First-principles data

| Formula | Symmetry | Method | Near-Fermi-level density of states (DOS, window half-width ≈ 0.4 eV) [states/eV per atom] |
|---|---|---|---|
| BaAg2Sb2 | Cmme, No. 67 | rMS-RPBEl | 0.316 |